First-principles data

GGA-PBEsol gives the point defect Ru_Al in A15 AlV3 (substitution level 1/8) a density of states within about 0.4 eV of the Fermi energy of 1.321 states/eV per atom, a total spin magnetic moment of the cell of 0.000 μB and a largest atomic spin magnetic moment of 0.000 μB.
mBEEF predicts that CaTi2Ir3 (P4/mmm) (remark: doubtful: it includes the strain energy of another functional's geometry) has a formation energy from the elements of -0.74 eV/atom.
HLE16 predicts that monoclinic Na2HOBr (P2_1/m, no. 11) has an electron effective mass of 0.50 mₑ.
r²SCAN predicts that the (100) surface plane of orthorhombic GeS2 (Fdd2, no. 43) (6.4-Å-thick slab) has a mean nearest-neighbour distance of 2.152 Å, a distance between the top and bottom atomic planes of the slab of 5.985 Å and a smallest interatomic separation of 2.062 Å.
GGA-PBEsol predicts that the (010) surface plane of monoclinic LaSb2 (P2_1/c, no. 14) (7.3-Å-thick slab) has a calculated band gap of 0.00 eV. When bulk LaSb2 (Cmce) is measured, the band gap is 0 eV (a metal, no gap).
r²SCAN predicts that monoclinic CoNa2F2Cl2 (C2/m, no. 12) has a largest atomic spin magnetic moment of 2.671 μB.
r2SCAN+SOC gives the point defect V_S⁰ (site 2 of 4) in trigonal Zn5CdS4Te2 (P3m1, no. 156) (36-atom simulation cell, with respect to the elemental phases) (remark: doubtful: it includes the strain energy of another functional's geometry) an E_f of 4.03 eV.
r²SCAN gives the (110) surface plane of tetragonal AuPd3Fe2 (P4/mmm, no. 123) (7.7-Å-thick slab) a density of states within about 0.2 eV of the Fermi energy of 0.648 states/eV per atom and a largest atomic spin magnetic moment of 3.438 μB.
GGA-PBEsol predicts that tetragonal Al2Y (I4_1/amd, no. 141) has a mean atomic volume of 19.8 Å3/atom.
MACE-MPA-0 (machine-learned potential) gives rutile-type IrO2 a GH of 81.32 GPa, a Young's modulus (Voigt–Reuss–Hill average) of 220.6 GPa, a c11 of 288.2 GPa, a c12 of 250.6 GPa, a c13 of 193.0 GPa and a c33 of 480.1 GPa.
PET-OMat-S (machine-learned potential) predicts that the point defect Al_Co⁰ in cubic AlCo2Ge (Fm-3m, no. 225) (32-atom simulation cell, with respect to the elemental phases) has an E_f of 1.84 eV.
HSE gives the (010) surface plane of monoclinic PtLa2Si2 (C2/m, no. 12) (8.6-Å-thick slab) a calculated band gap of 0.00 eV.